At the DFT-r2SCAN level, Mg at the Σ13 (314̄0) symmetric tilt grain boundary about [0001] in hcp Ru (areal solute density 1/0.83 nm⁻²) (remark: not checked against measurements; the host has moments that may be an artifact) shows a segregation energy to the free surface, referenced to a substitutional solute in bulk Ru, without solute migration to another surface site after cleavage (negative favours segregation) of -2.06 eV.